At the PBEsol level, the O adatom on the (110) surface of RuAl (Pm-3m, #221) (unreconstructed, with the step along [1-11], on the vicinal (5 4 -1) surface with terraces 10.9 Å wide, one O per 10.3 Å of step, with O at the step, bonded to 1 Al of the step's foot, 1 Ru of the terrace, 1 Ru of the step's foot and 1 Ru of the step's edge) (remark: not checked against measurements; on a coarse k-mesh; may be a saddle) shows an energy above its best site at the step of 0.36 eV.
According to PBEsol, adsorbed atomic H on the (111) surface of Al (Fm-3m) (unreconstructed, with the B step (close-packed, with a triangular microfacet), on the vicinal (332) surface with terraces 13.1 Å wide, one H per 8.5 Å of step, with H at the step, in an fcc hollow, bonded to 1 Al of the terrace and 2 Al of the step's edge) (remark: not checked against measurements; on a coarse k-mesh; may be a saddle) has an energy above its best site at the step of 0.32 eV.